DFT results

## As₂Co₄P₂S₃Se in P1, No. 1
PBEsol results
bulk modulus: 164 GPa

## ordered HgSe₀.₄Te₀.₆ in I4̄m2, No. 119
Stillinger-Weber (force field) results
bulk modulus: 46 GPa

## Ba3Pd3Zn3GaSi2 in Cm
PET-OMAD-S (machine-learned potential) results
bulk modulus: 54 GPa

## antiperovskite Ba3SnO in Pm-3m
PBEsol results
bulk modulus: 42 GPa

## Al₅PdTi in P4/mmm, No. 123
SevenNet-0 (machine-learned potential) results
bulk modulus: 107 GPa

## BiCu₂LiS₄ in I4̄2m, No. 121
PBEsol results
bulk modulus: 55 GPa

## Ba₂BrIO in C2/m, No. 12
SevenNet-l3i5 (machine-learned potential) results
bulk modulus: 16 GPa

## ordered AgBr₁.₅Cl₀.₅ in Pm, No. 6
r2SCAN+D3(BJ) results
bulk modulus: 22 GPa

## CsTlCu2Cl4 in I222
PET-OMAD-S (machine-learned potential) results
bulk modulus: 10 GPa

## Br₃Cl₂IY₂ in P1, No. 1
rVV10 results
bulk modulus: 12 GPa

## Cd3ZnSe4 in Cm
LDA results
bulk modulus: 59 GPa

## GaIn₃S₂SeTe in Pm, No. 6
PBEsol results
remark: doubtful: it relaxed to a cell whose proportions differ from the given one's by over 8%
bulk modulus: 34 GPa

## Y2AgPt5P2 in I4mm
PBEsol results
bulk modulus: 173 GPa

## Ag₃GaSr in I4mm, No. 107
PBEsol results
bulk modulus: 66 GPa

## CsTl2InBr4 in P2/m
PBEsol results
bulk modulus: 19 GPa

## Al₄CO₃S in Cmc2₁, No. 36
MACE-MPA-0+D3(BJ) (machine-learned potential) results
bulk modulus: 124 GPa